Simulation summary

r²SCAN run on amorphous InGaZnO4 of low density (5.24 g/cm³), In atom (bonded to 6 O; 3.64 Å from the defect) at an O vacancy holding one H (charge -1; as H on metal; the missing O was bonded to 1 In, 2 Ga and 1 Zn; nearest metals Zn at 1.6 Å, In at 2.0 Å, Ga at 2.3 Å, In at 3.2 Å and Ga at 3.4 Å) (remark: such values missed their lab check, which had only other elements; a learned potential made the glass; it may ionize in a larger cell; metals trap two of the electrons, and in HSE06 such forms are almost never as stable as charge +1) finished: quadrupole coupling C_Q of ¹¹⁵In = 269 MHz, field-gradient asymmetry η = 0.74